DFT results

r2SCAN run on Mg5Sb [Cmmm] finished: lattice parameter along the a axis = 4.419 angstrom, unit-cell edge length b = 14.02 angstrom, unit-cell edge length c = 4.369 angstrom